r²SCAN+rVV10 gives a substrate-free HfO$_{2}$ film with a thickness of 8 cation layers, cut parallel to the (011) plane of the polar Pca21 crystal (top and bottom surfaces each with 3 adsorbed HCl per 37 Å² cell, polar direction c) (remark: not checked against measurements; it may have no barrier to the lower form; only metastable) a change from the bulk in the spacing between cation layers 1 and 2 (counted from the polarization's positive face) of -7.8 %, a change from the bulk in the spacing between cation layers 2 and 3 (counted from the polarization's positive face) of 4.1 %, a change from the bulk in the spacing between cation layers 3 and 4 (counted from the polarization's positive face) of 0.7 % and a change from the bulk in the spacing between cation layers 5 and 6 (counted from the polarization's positive face) of 2.1 %. r²SCAN with a full core hole predicts that an O atom (neighbours In at 2.01 Å (which has 5 O), In at 2.08 Å (5 O), In at 2.09 Å (5 O); 2.44 Å from the defect) at an O vacancy (charge +2; the missing O was bonded to 3 In; nearest metals In at 2.1 Å, In at 2.2 Å, In at 2.4 Å, In at 2.8 Å and In at 3.3 Å) in amorphous In$_{2}$O$_{3}$ (remark: such values missed their lab check; a learned potential made the glass) has a shift of the onset of the O K-edge absorption (relative to the same atom without the defect) of 0.02 eV and a shift of the centroid of the O K-edge absorption (relative to the same atom without the defect) of -0.20 eV.